Computed values

With r2SCAN, we obtain for YCrOTe2 [#12] a D(EF) with spin-orbit interaction of 0.23 per eV per atom.
Calculations on C2H8Cl6CuNZr [#14] with r²SCAN+SOC yield an electronic band gap at the r2SCAN+SOC level of 2.38 eV.